Computed values

DFT-LDA gives the Au-Ag-Sn compound Au2AgSn (#187) a DOS within ~0.2 eV of EF of 0.493 states/eV per atom. PBE+D3(BJ) predicts that the (10-11) face of rhombohedral antimony (7.2 Å thick) has a DOS within ~0.2 eV of EF of 0.110 states/eV per atom. DFT-LDA predicts that TiWN (P3m1) has a DOS within ~0.2 eV of EF of 0.422 states/eV per atom and an avg. Fermi velocity vF of 5.255 10⁵ m/s. DFT (PBEsol) predicts that the (010) face of Ti-Co-Ni-Al compound TiCoNi2Al2 (#38) (4.1 Å thick) has a DOS within ~0.2 eV of EF of 0.771 states/eV per atom. DFT (PBE) gives the (10-10) face of Ni-Fe compound NiFe (#166) (3.6 Å thick) a DOS within ~0.2 eV of EF of 1.163 states/eV per atom, a spin polarization near the Fermi level of -70.93 % and a maximum local spin moment of 3.000 μ_B. DFT (PBEsol) gives the (110) face of tantalum tungsten titanium carbide Ta2W2TiC5 (#139) (8.8 Å thick) a DOS within ~0.2 eV of EF of 0.450 states/eV per atom. DFT (PBEsol) gives the zirconium titanium nitride ZrTiN2 (#123) a DOS within ~0.2 eV of EF of 0.424 states/eV per atom and an avg. Fermi velocity vF of 7.204 10⁵ m/s. DFT-LDA gives a 2D form of titanium(IV) sulfide (#164) (layer count 1) (remark: doubtful) a DOS within ~0.2 eV of EF of 0.175 states/eV per atom. DFT (PBEsol) predicts that ThCr2Si2-type BaNi2As2 has a DOS within ~0.2 eV of EF of 0.760 states/eV per atom. optB86b-vdW predicts that the (10-10) face of palladium cobalt silicide PdCo2Si6 (#164) (9.8 Å thick) (remark: doubtful) has a DOS within ~0.2 eV of EF of 0.437 states/eV per atom. DFT (PBE) predicts that the (110) surface of BeFeNiSi (F-43m) (7.6 Å film) (remark: doubtful) has a DOS within ~0.2 eV of EF of 0.690 states/eV per atom. DFT (PBEsol) gives the (110) face of Co-Ti compound CoTi (#221) (8.3 Å thick) (remark: doubtful) a DOS within ~0.2 eV of EF of 0.858 states/eV per atom, a spin polarization near the Fermi level of 4.24 % and a maximum local spin moment of 0.246 μ_B. DFT (PBE) gives the (10-10) face of D019 MoCo3 (#194) (8.8 Å thick) a DOS within ~0.2 eV of EF of 0.918 states/eV per atom, a spin polarization near the Fermi level of -40.94 % and a maximum local spin moment of 1.422 μ_B. DFT-LDA predicts that the (110) face of L10 PdAu (#123) (10.0 Å thick) (remark: doubtful) has a DOS within ~0.2 eV of EF of 0.829 states/eV per atom. DFT (r2SCAN) gives the (010) face of platinum nickel silicide PtNiSi2 (#31) (5.4 Å thick) a DOS within ~0.2 eV of EF of 0.594 states/eV per atom. DFT-LDA gives anti-CdI2-type dititanium oxide (#164) a DOS within ~0.2 eV of EF of 0.357 states/eV per atom and an avg. Fermi velocity vF of 3.653 10⁵ m/s.